First-principles data

When a neutral Cd vacancy (site 2 of 4) in Cd$_4$S$_3$SnTe$_2$ in Cm (vs. pure elements, 30 atoms/cell) is calculated with PBEsol, the energy of formation is 0.95 eV.
When a neutral As vacancy (site 6 of 8) in GaAl3As4 in R3m (48-atom cell, from the pure elements) is calculated with r2SCAN, the energy of formation is 4.55 eV.
We ran BEEF-vdW on a neutral Pd interstitial in BaPdSn$_3$ in I4mm (vs. pure elements, 25 atoms/cell) (remark: doubtful: it includes the strain energy of another functional's geometry) and found that its energy of formation is 0.08 eV.
We ran PBEsol on a neutral O vacancy (site 2 of 8) in Mg3Ga2SnO8 in Cm (28-atom cell, from the pure elements) and found that its energy of formation is 4.57 eV.
When a neutral C interstitial in C$_2$N$_3$Ta$_4$W in P3m1 (vs. pure elements, 40 atoms/cell) is calculated with PBEsol, the energy of formation is 4.91 eV.
We ran rVV10 on a neutral Ti vacancy in Al$_5$RhTi in P4/mmm (vs. pure elements, 28 atoms/cell) (remark: doubtful: it includes the strain energy of another functional's geometry) and found that its energy of formation is 1.24 eV.
When a neutral K vacancy in K2GeF6 in P-3m1 (27-atom cell, from the pure elements) is calculated with vdW-DF-cx (remark: doubtful: it includes the strain energy of another functional's geometry), the energy of formation is 7.63 eV.
When a neutral Cu interstitial in Ag$_7$Cu$_2$ in R$\bar{3}$ (36-site supercell, μ_Cu at the Cu-rich limit) is calculated with PET-OMat-S (machine-learned potential), the energy of formation is 1.12 eV.
We ran HSE06 on a neutral Sb vacancy (site 7 of 7) in Al$_5$Ga$_2$Sb$_7$ in R3m (vs. pure elements, 42 atoms/cell) (remark: doubtful: it includes the strain energy of another functional's geometry) and found that its energy of formation is 4.10 eV.
We ran PET-OMAD-S (machine-learned potential) on neutral antisite Ta on the W sublattice (site 2 of 2) in N$_5$TaW$_4$ in P$\bar{6}$m2 (vs. pure elements, 40 atoms/cell) and found that its energy of formation is -2.30 eV.
When a neutral As interstitial in In4GaAsSb4 in R3m (30-atom cell, from the pure elements) is calculated with PET-MAD-S 1.6 (machine-learned potential), the energy of formation is 2.09 eV.
When a neutral Ti-on-Pt antisite (site 1 of 4) in TiPt9Pd2 in P4/mmm (24-atom cell, from the pure elements) is calculated with PBEsol, the energy of formation is -0.94 eV.
When a neutral Pt-on-Rh antisite in RhPtSi in F-43m (48-atom cell, from the pure elements) is calculated with PBEsol, the energy of formation is -0.06 eV.
When a neutral In-on-Ga antisite in Sc2InGaN4 in R3m (32-atom cell, from the pure elements) is calculated with LDA (remark: doubtful: it includes the strain energy of another functional's geometry), the energy of formation is 0.60 eV.
When a neutral Sn vacancy in RuSnU in P31m (vs. pure elements, 27 atoms/cell) is calculated with PBEsol, the energy of formation is 1.37 eV.
We ran HSE06 on a neutral Te vacancy (site 10 of 10) in Ta$_4$Te$_{10}$W in Cm (vs. pure elements, 45 atoms/cell) (remark: doubtful: it includes the strain energy of another functional's geometry) and found that its energy of formation is 2.51 eV.
We ran MACE-MPA-0 (machine-learned potential) on a neutral Se vacancy in a sheet of CaMgP2Se6 (30-atom cell, from the pure elements) and found that its energy of formation is 1.13 eV.
When neutral antisite Al on the Cu sublattice (site 1 of 2) in AlCu$_3$S$_4$ in I$\bar{4}$2m (vs. pure elements, 40 atoms/cell) is calculated with PET-OMat-S (machine-learned potential), the energy of formation is -2.36 eV.
We ran r2SCAN+rVV10 on a neutral C vacancy (site 1 of 3) in ordered Ta$_{0.6}$Nb$_{0.4}$C in Immm (vs. pure elements, 50 atoms/cell) (remark: doubtful: it includes the strain energy of another functional's geometry) and found that its energy of formation is 0.68 eV.
When a neutral O vacancy (next to 4 Mg and 2 Mn) in CrMg$_6$MnO$_8$ in P4/mmm (vs. pure elements, 32 atoms/cell) is calculated with r2SCAN, the energy of formation is 6.24 eV.
We ran r2SCAN on a neutral Ge vacancy (site 2 of 2) in Ge$_2$LaNbO$_8$ in I$\bar{4}$ (vs. pure elements, 60 atoms/cell) and found that its energy of formation is 8.45 eV.
We ran PET-OMAD-S (machine-learned potential) on neutral antisite Sn on the Te sublattice (site 5 of 6) in Ge$_5$SnTe$_6$ in Cm (vs. pure elements, 36 atoms/cell) and found that its energy of formation is 0.89 eV.
We ran PBEsol on a neutral Cu vacancy (5-fold site) in Ca2Cu3NiAs4 in P-4m2 (30-atom cell, from the pure elements) and found that its energy of formation is 0.27 eV.
We ran r2SCAN on a neutral Ni vacancy in NiRh$_2$Ta in P4/mmm (vs. pure elements, 32 atoms/cell) and found that its energy of formation is 2.25 eV.